Computed values

compound  space group  case  functional  remark  largest spin moment on one atom [μB]
CaCo4As2  P42/mnm  -  HISS  doubtful: the cells may be in different spin or electronic states, so their differences needn't come from the stated change  1.893
Mn2AlO6  -  (10-10) film, about 8 Å thick (on the ordered crystal's own axes)  HSE  -  2.621
HCrO$_2$  Cc  -  GGA-PBEsol  doubtful: it relaxed to a cell whose proportions differ from the given one's by over 8%  2.393
Cr2AgS4  I41/amd  neutral He interstitial, 28-atom cell  HSE  doubtful: the cell's symmetry or starting geometry may have kept it from a lower structure  3.017
Ba$_3$InSe$_4$Cl  I4/mcm  neutral missing Cl atom, 36-atom cell  r²SCAN+rVV10  -  0.032
K2RuO2F4  C2/m  Cl substituting for O, 1 in 8  HSE  doubtful: differences from other cells or methods may come from unequal k-meshes, smearings or other settings  1.476
HfVSn$_2$O$_8$  Immm  -  r²SCAN+rVV10  -  0.885
BaTb2PdO5  P4/mbm  -  GGA-PBEsol  -  5.797
Cu$_3$ZnF$_8$  Cm  Ag atom occupying a Cu lattice site (site 2 of 3), 1 in 9  LDA+U  -  0.826
Cs$_2$NaMnH$_6$  P-3m1  -  MGGAC  -  2.048
Cu2MnZrS4  Fmm2  -  r²SCAN  -  4.185
Ni2V2O7  C2/m  -  r²SCAN  -  1.661
Sc$_2$CrF$_8$  C2/m  (110) surface, 10.2 Å film  GGA-PBEsol  -  3.172
CaCoC$_2$O$_6$  R-3  -  PBEsol+U  -  2.726
Rb2LiVF6  Fm-3m  -  HSE  -  1.867
Sr2SnO4  P42/ncm  Rh substituting for Sr, 1 in 8  r²SCAN+D3(BJ)-ATM  doubtful: differences from other cells or methods may come from unequal k-meshes, smearings or other settings  0.667
VOBr2  Immm  -  r²SCAN+D3(BJ)  -  0.906
gadolinium orthoaluminate perovskite  -  (100) surface, 8.0 Å film  HSE12s  -  6.956
K$_2$PuCl$_6$  C2/m  (110) surface, 11.7 Å film  HSE  -  3.915
MnNiSe$_2$O$_8$  P-3m1  -  DFT-LDA  not the ground state  4.789
Ba$_4$Cu$_4$Co$_2$O$_4$Se$_3$S  Amm2  -  HSE  -  2.630
Np2Se5  P42/nmc  (001) surface, 15.5 Å film  GGA-PBEsol  doubtful: the k-mesh, or the interpolation on it, may be too coarse  3.343
CuAl2O4  Fddd  -  HSEsol  doubtful: it relaxed to a cell whose proportions differ from the given one's by over 8%  0.793
NaErO2  R-3m  -  GGA-PBEsol  -  2.862
Ba$_2$CoB$_2$O$_6$  C2/m  (100) surface, 8.3 Å film  HSE  not the ground state  2.690
Cs$_2$MoOCl$_5$  I4mm  (100) surface, 3.6 Å film  DFT-LDA  -  0.788
CrGa2AlO6  R3  -  r²SCAN-L  -  2.779
MnVSe$_3$  Pm  -  r²SCAN+rVV10  -  3.796
MnO$_2$ (manganese(IV) oxide)  Fd-3m  (001) surface, 8.0 Å film  GGA-PBEsol  not the ground state  2.550
MgV$_2$Cl$_6$  C2/m  free-standing 2D crystal, 2 layers  r²SCAN  not the ground state  2.624
LiLa$_2$FeO$_6$  R-3  -  TASK  not the ground state  2.794
ZnMnSiO$_5$  P-1  -  GGA-PBEsol  not the ground state  2.525